Calculated properties

compound  space group  functional  result
rhombohedral MgCo4O8 (magnesium cobalt oxide)  No. 160  r2SCAN+U  distance to the next valence band of its spin 0.00 eV
monoclinic InTiI4 (indium titanium iodide)  No. 12  r2SCAN+U+rVV10 shifted to the HSE06 gap  refractive index at long wavelengths 2.54; electronic permittivity 6.46; refractive index at 589 nm 2.85; birefringence at long wavelengths 0.578; birefringence at 589 nm 1.082; onset of direct absorption at 1 per μm 1.49 eV